At the LDA level, Sn3Si3N8 (R3) shows a mean electron effective mass of 0.24 m_e.
According to PBE, a 2D slab of GeTaVS$_{6}$ (uniaxial strain of +6% in the sheet plane, transverse to the shortest primitive vector, no Poisson relaxation) has an ionization energy of 5.80 eV.
According to PBE, a 2D slab of SnI$_{2}$ (in the PbI$_{2}$ lattice) has a mean distance to the nearest neighbour of 3.237 Å, a height between the outermost atoms of 3.591 Å and a mean distance from the Sn site to its 6 nearest neighbours of 3.237 Å.
At the AM05 level, InLiSeTe (I2$_{1}$2$_{1}$2$_{1}$) ((001)-plane biaxial strain: +0.75%) shows a hole mass (harmonic mean over directions) of 0.399 m_e, an energy relative to the unstrained cell of 0.518 meV/atom and a mean in-plane stress, positive in tension of 0.205 GPa.